Nb₂TiSiC₄ (P3m1) / HSE / formation enthalpy -0.05 eV/atom
Ti₃RuCN₃ (P4mm) / GGA-PBEsol / formation enthalpy -1.10 eV/atom
cesium tetrabromopalladate(II) (I4/mmm) / rSCAN (remark: doubtful: it includes the strain energy of another functional's geometry) / formation enthalpy -1.47 eV/atom
La2ZnIn (Pmm2) / BLYP (remark: doubtful: it includes the strain energy of another functional's geometry) / formation enthalpy -0.38 eV/atom
Y₃PdLiAg (I4/mmm) / r²SCAN / formation enthalpy -0.40 eV/atom
TaMo₃ (P2/m) / MS-PBEl (remark: doubtful: it includes the strain energy of another functional's geometry) / formation enthalpy -0.10 eV/atom
Ti4InO2S (P-6m2) / HSE (remark: doubtful: it includes the strain energy of another functional's geometry) / formation enthalpy -1.57 eV/atom
Ba₂TiTaO₆ (Fm3̄m) / r²SCAN / formation enthalpy -3.37 eV/atom
Ti₂WCu₆ (P6/mmm) / optB88-vdW (remark: doubtful: it includes the strain energy of another functional's geometry) / formation enthalpy 0.01 eV/atom
Sb₃AsO₂S₄ (Cm) / MACE-MPA-0+D3(BJ) (machine-learned potential) / formation enthalpy -0.66 eV/atom
AgZn2GaTe4 (I-42m) / r²SCAN / formation enthalpy -0.45 eV/atom
Ca2Fe2Ge2C (C2/m) / r²SCAN / formation enthalpy -0.31 eV/atom
LaAgOSe (P4/nmm) / GGA-PBEsol / formation enthalpy -2.06 eV/atom
SrMg₃S₄ (P4/mmm) / PET-OMAD-S (machine-learned potential) / formation enthalpy -1.56 eV/atom
SrScSn (P4/nmm) / GGA-PBEsol / formation enthalpy -0.61 eV/atom
MgAgPdZn (F-43m) / r²SCAN-L / formation enthalpy -0.36 eV/atom